Simulation summary

dangling bond of Ge3≡Ge• type near the Ge(001)/GeO2 interface (model 2), 0.0 Å into the Ge from interface 2 by HISS (remark: one site in one model; one charge is only metastable; the same calculation in HSE06 failed its lab check on Si and SiC) → Fermi energy relative to the Ge VBM at which charge states +1 and 0 are equally stable -0.30 eV